formula, symmetry, system, theory, remark, result
β-Si3N4, #176, "Al–vacancy complex (Al_Si–Va_N), charge 0, on the N site with 3 Si at 1.73 Å, atom: N with 2 Si at 1.69 to 1.70 Å and 1 Al at 1.81 Å, 1.8 Å from the defect", PBEsol ΔSCF on r2SCAN geometries, such values missed their lab check, nitrogen 1s core-electron binding energy minus its value at the same site in the defect-free lattice -0.70 eV; N 1s binding energy minus its site-averaged value in the defect-free lattice -0.60 eV
"hydroxylated monoclinic HfO2(-111) surface (2.3 terminal OH/nm², 2.3 bridging OH/nm²)", -, "N atom (in C6H18N3Zr; bonded to 2 C and Zr) of the adsorbed product of the step O-H* + Zr(NMe2)4 → O-Zr(NMe2)3* + HNMe2, coverage 0.76 × 10¹⁴ cm⁻²", PBEsol ΔSCF on r2SCAN+rVV10 geometries, not checked against measurements; the product may have lower forms, N 1s core-level shift relative to N bonded to 2 C and Zr in gas-phase Zr(NMe2)4 -0.13 eV
(101)-oriented α-cristobalite SiO2 with a single-silanol surface concentration of 4.9 × 10¹⁴ cm⁻², -, "N atom (in C6H20Hf2N3O3; bonded to 2 C and Hf; one of 3 alike) of the adsorbed product of the step Hf-O-H* + Hf(NMe2)4 → Hf-O-Hf(NMe2)3* + HNMe2 (earlier: HfCl4 binds at O-H and loses Cl as HCl, then H2O replaces the grafted group's Cl with OH, releasing HCl (three times)), coverage 0.61 × 10¹⁴ cm⁻²", HSE06 ΔSCF on r2SCAN+rVV10 geometries, not checked against measurements; the product may have lower forms, N 1s core-level shift with respect to N bound to 2 C and Hf in gas-phase Hf(NMe2)4 -0.06 eV
0.5 ML O(3-fold hollow)/Mo(110)-(2×1), -, "N atom (bonded to 2 H, and to 2 Mo of the surface) of intact adsorbed NH2, coverage 0.89 × 10¹⁴ cm⁻²", PBEsol ΔSCF on r2SCAN+rVV10 geometries, not checked against measurements, XPS chemical shift of N 1s vs. N bonded to 3 H in NH3(g) (adsorbate-free surface work function added) -2.20 eV